Computed values

gas-phase reaction CH3C(O)OH + Si(O)(OSiH3)3 → CH2C(O)OH + Si(OH)(OSiH3)3, second reactant: a molecular model of a non-bridging oxygen, which is an Si-O radical; surface modeled: silica; ωB97X-D3(BJ); ΔS‡(298 K, 1 bar) relative to separated reactants on the doublet surface -221.0 J/(mol K); zero-point vibrational energy contribution to the enthalpy of activation from separated reactants along the doublet path -6.1 kJ/mol
gas-phase proton-transfer reaction BCl3 + H2O2 → BCl2OOH + HCl; ωB97X-D3(BJ); activation entropy ΔS‡ at 298 K and 1 bar for the singlet pathway from isolated reactants -152.7 J/(mol K); zero-point vibrational energy contribution to the enthalpy of activation from separated reactants along the singlet path -7.6 kJ/mol
the gas-phase reaction MoO2Br2 + cyclo[NHSiH2NHSiH2] → MoO(cyclo[NSiH2NHSiH2])(OH)Br2, second reactant: a molecular model of a silazane ring of two Si; surface modeled: silicon nitride; ωB97X-D3(BJ) (remark: a structure keeps a stray imaginary mode); activation entropy ΔS‡ at 298 K and 1 bar for the singlet pathway from isolated reactants -178.1 J/(mol K); zero-point vibrational energy contribution to the enthalpy of activation from separated reactants along the singlet path -5.1 kJ/mol
gas-phase protolysis Ti(N(CH3)2)4 + NH3 → Ti(N(CH3)2)3(NH2) + HN(CH3)2; ωB97X-D3(BJ); activation entropy ΔS‡ at 298 K and 1 bar for the singlet pathway from isolated reactants -171.2 J/(mol K); zero-point vibrational energy contribution to the enthalpy of activation from separated reactants along the singlet path 0.8 kJ/mol
gas-phase reaction H2O + Si(OCH3)(OSiH3)3 → CH3OH + Si(OH)(OSiH3)3, second reactant: a molecular model of a methoxy group; surface modeled: silica; ωB97X-D3(BJ); activation entropy ΔS‡ at 298 K and 1 bar for the singlet pathway from isolated reactants -197.4 J/(mol K); zero-point vibrational energy contribution to the enthalpy of activation from separated reactants along the singlet path 6.3 kJ/mol
gas-phase ligand exchange Pt(CH3)2(cod) + BH3 → PtH(CH3)(cod) + BH2CH3, cod: 1,5-cyclooctadiene; ωB97X-D3(BJ); activation entropy ΔS‡ at 298 K and 1 bar for the singlet pathway from isolated reactants -153.5 J/(mol K); zero-point vibrational energy contribution to the enthalpy of activation from separated reactants along the singlet path 12.5 kJ/mol
gas-phase oxygen transfer Rh(acac)(CO) + N2O → RhO(acac)(CO) + N2, acac: acetylacetonate; ωB97X-D3(BJ) (remark: spin-contaminated); activation entropy ΔS‡ at 298 K and 1 bar for the singlet pathway from isolated reactants -144.0 J/(mol K); zero-point vibrational energy contribution to the enthalpy of activation from separated reactants along the singlet path -6.9 kJ/mol
vapor-phase NH3 addition to OsO4 producing OsO3(NH2)(OH); ωB97X-D3(BJ); activation entropy ΔS‡ at 298 K and 1 bar for the singlet pathway from isolated reactants -140.7 J/(mol K); zero-point vibrational energy contribution to the enthalpy of activation from separated reactants along the singlet path 0.1 kJ/mol
the gas-phase reaction HfCp2Cl2 + SiH3NHSiH3 → Hf(N(SiH3)2)Cp2Cl + HCl, second reactant: a molecular model of an imide bridge; surface modeled: silicon nitride; ωB97X-D3(BJ); activation entropy ΔS‡ at 298 K and 1 bar for the singlet pathway from isolated reactants -214.1 J/(mol K); zero-point vibrational energy contribution to the enthalpy of activation from separated reactants along the singlet path -4.8 kJ/mol
gas-phase oxidative addition Rh(acac)(cod) + HI → RhH(acac)(cod)I, acac: acetylacetonate, cod: 1,5-cyclooctadiene; ωB97X-D3(BJ); activation entropy ΔS‡ at 298 K and 1 bar for the singlet pathway from isolated reactants -159.5 J/(mol K); zero-point vibrational energy contribution to the enthalpy of activation from separated reactants along the singlet path 6.6 kJ/mol
gas-phase reaction WCl5 + HOSiH2OSiH2OH → W(OSiH2OSiH2OH)Cl4 + HCl, second reactant: a molecular model of a pair of neighbouring silanols; surface modeled: silica; ωB97X-D3(BJ); ΔS‡(298 K, 1 bar) relative to separated reactants on the doublet surface -197.7 J/(mol K); zero-point vibrational energy contribution to the enthalpy of activation from separated reactants along the doublet path -7.8 kJ/mol
gas-phase proton-transfer reaction BCl3 + HN(CH3)2 → BCl2N(CH3)2 + HCl; ωB97X-D3(BJ); activation entropy ΔS‡ at 298 K and 1 bar for the singlet pathway from isolated reactants -164.3 J/(mol K); zero-point vibrational energy contribution to the enthalpy of activation from separated reactants along the singlet path -3.1 kJ/mol
gas-phase reaction HfCpCl3 + cyclo[NHSiH2NHSiH2] → Hf(cyclo[NSiH2NHSiH2])CpCl2 + HCl, second reactant: a molecular model of a silazane ring of two Si; surface modeled: silicon nitride; ωB97X-D3(BJ) (remark: a structure keeps a stray imaginary mode); activation entropy ΔS‡ at 298 K and 1 bar for the singlet pathway from isolated reactants -181.7 J/(mol K); zero-point vibrational energy contribution to the enthalpy of activation from separated reactants along the singlet path -10.3 kJ/mol
gas-phase abstraction Ta((CH3)3CN)(N(CH3)2)3 + H → Ta((CH3)3CN)(CH3NCH2)(N(CH3)2)2 + H2; ωB97X-D3(BJ); ΔS‡(298 K, 1 bar) relative to separated reactants on the doublet surface -81.3 J/(mol K); zero-point vibrational energy contribution to the enthalpy of activation from separated reactants along the doublet path -6.1 kJ/mol
the gas-phase oxidative addition RhCl(PF3) + CH3CH2I → Rh(C2H5)ClI(PF3); ωB97X-D3(BJ); activation entropy ΔS‡ at 298 K and 1 bar (triplet pathway, relative to isolated reactants) -166.0 J/(mol K); ZPE term in the triplet-channel enthalpy barrier referenced to infinitely separated reactants -4.3 kJ/mol
the gas-phase ligand exchange SiH(CH3)3 + Al(CH3)3 → Si(CH3)4 + AlH(CH3)2; ωB97X-D3(BJ); activation entropy ΔS‡ at 298 K and 1 bar for the singlet pathway from isolated reactants -184.7 J/(mol K); zero-point vibrational energy contribution to the enthalpy of activation from separated reactants along the singlet path 11.1 kJ/mol
gas-phase abstraction Pt(acac)2 + OH → Pt(CH3C(O)CHC(CH2)O)(acac) + H2O, acac: acetylacetonate; ωB97X-D3(BJ); ΔS‡(298 K, 1 bar) relative to separated reactants on the doublet surface -127.0 J/(mol K); zero-point vibrational energy contribution to the enthalpy of activation from separated reactants along the doublet path -5.7 kJ/mol
gas-phase proton-transfer reaction SiCl(CH3)3 + HCOOH → SiCl(CH3)2(OCHO) + CH4; ωB97X-D3(BJ); activation entropy ΔS‡ at 298 K and 1 bar for the singlet pathway from isolated reactants -180.9 J/(mol K); zero-point vibrational energy contribution to the enthalpy of activation from separated reactants along the singlet path -2.1 kJ/mol
the gas-phase oxidative addition Ir(EtCp) + H2O → IrH(EtCp)(OH); ωB97X-D3(BJ); activation entropy ΔS‡ at 298 K and 1 bar for the singlet pathway from isolated reactants -167.1 J/(mol K); zero-point vibrational energy contribution to the enthalpy of activation from separated reactants along the singlet path -1.4 kJ/mol
gas-phase proton-transfer reaction SiCl(CH3)3 + N2H4 → Si(CH3)3(NHNH2) + HCl; ωB97X-D3(BJ); activation entropy ΔS‡ at 298 K and 1 bar for the singlet pathway from isolated reactants -172.2 J/(mol K); zero-point vibrational energy contribution to the enthalpy of activation from separated reactants along the singlet path 10.8 kJ/mol
gas-phase reaction Si(CH3)3(OCH3) + Si(O)(OSiH3)3 → Si(CH2)(CH3)2(OCH3) + Si(OH)(OSiH3)3, second reactant: a molecular model of a non-bridging oxygen, which is an Si-O radical; surface modeled: silica; ωB97X-D3(BJ); ΔS‡(298 K, 1 bar) relative to separated reactants on the doublet surface -232.2 J/(mol K); zero-point vibrational energy contribution to the enthalpy of activation from separated reactants along the doublet path -1.9 kJ/mol
the gas-phase silylation Si(CH3)4 + Si2H6 → CH3Si(CH3)2SiH3 + SiH3CH3; ωB97X-D3(BJ); activation entropy ΔS‡ at 298 K and 1 bar for the singlet pathway from isolated reactants -173.2 J/(mol K); zero-point vibrational energy contribution to the enthalpy of activation from separated reactants along the singlet path 10.4 kJ/mol
gas-phase reaction HCl + Si(CH3)(OSiH3)3 → CH4 + SiCl(OSiH3)3, second reactant: a molecular model of a methyl; surface modeled: a low-k organosilicate; ωB97X-D3(BJ); activation entropy ΔS‡ at 298 K and 1 bar for the singlet pathway from isolated reactants -160.1 J/(mol K); zero-point vibrational energy contribution to the enthalpy of activation from separated reactants along the singlet path 10.8 kJ/mol
gas-phase protolysis Ru(C2H5)Cp(CO)2 + CH3OH → Ru(C2H5)(CH3O)(CO)2 + CpH; ωB97X-D3(BJ); activation entropy ΔS‡ at 298 K and 1 bar for the singlet pathway from isolated reactants -176.9 J/(mol K); zero-point vibrational energy contribution to the enthalpy of activation from separated reactants along the singlet path -11.6 kJ/mol
gas-phase ligand exchange Pt(acac)2 + BH3 → PtH(acac) + BH2OC(CH3)(CHC(CH3)(O)), acac: acetylacetonate; ωB97X-D3(BJ); activation entropy ΔS‡ at 298 K and 1 bar for the singlet pathway from isolated reactants -145.6 J/(mol K); zero-point vibrational energy contribution to the enthalpy of activation from separated reactants along the singlet path 12.6 kJ/mol
ligand redistribution PtCl2(CO)2(g) + AlI3(g) → PtClI(CO)2(g) + AlClI2(g); ωB97X-D3(BJ); activation entropy ΔS‡ at 298 K and 1 bar for the singlet pathway from isolated reactants -187.5 J/(mol K); zero-point vibrational energy contribution to the enthalpy of activation from separated reactants along the singlet path 1.5 kJ/mol
the gas-phase reaction Ru(tmm)(CO)2 + Si(OOH)(OSiH3)3 → RuH(OOSi(OSiH3)3)(tmm)(CO)2, second reactant: a molecular model of a hydroperoxide; surface modeled: silica; tmm: trimethylenemethane; ωB97X-D3(BJ); activation entropy ΔS‡ at 298 K and 1 bar for the singlet pathway from isolated reactants -207.6 J/(mol K); zero-point vibrational energy contribution to the enthalpy of activation from separated reactants along the singlet path -9.3 kJ/mol
gas-phase formation of GeCl3SiHCl2 and HCl from GeCl4 and SiH2Cl2 by silylation; ωB97X-D3(BJ); activation entropy ΔS‡ at 298 K and 1 bar for the singlet pathway from isolated reactants -148.2 J/(mol K); zero-point vibrational energy contribution to the enthalpy of activation from separated reactants along the singlet path -6.1 kJ/mol
vapor-phase abstraction reaction of CrO2Cl2 with hydrogen atoms producing CrO2Cl and HCl; ωB97X-D3(BJ); ΔS‡(298 K, 1 bar) relative to separated reactants on the doublet surface -78.6 J/(mol K); zero-point vibrational energy contribution to the enthalpy of activation from separated reactants along the doublet path 1.2 kJ/mol
gas-phase oxidative addition of NH3 to MoI4 to form MoH(NH2)I4; ωB97X-D3(BJ); activation entropy ΔS‡ at 298 K and 1 bar for the singlet pathway from isolated reactants -152.0 J/(mol K); zero-point vibrational energy contribution to the enthalpy of activation from separated reactants along the singlet path -0.5 kJ/mol
ligand redistribution Rh(CH2CHCH2)3(g) + SiH2Cl2(g) → RhH(CH2CHCH2)2(g) + SiHCl2CH2CHCH2(g); ωB97X-D3(BJ); activation entropy ΔS‡ at 298 K and 1 bar for the singlet pathway from isolated reactants -178.4 J/(mol K); zero-point vibrational energy contribution to the enthalpy of activation from separated reactants along the singlet path 4.8 kJ/mol
gas-phase abstraction Pt(CH3)2(cod) + CH3 → Pt(CH2)(CH3)(cod) + CH4, cod: 1,5-cyclooctadiene; ωB97X-D3(BJ); ΔS‡(298 K, 1 bar) relative to separated reactants on the doublet surface -132.2 J/(mol K); zero-point vibrational energy contribution to the enthalpy of activation from separated reactants along the doublet path -2.7 kJ/mol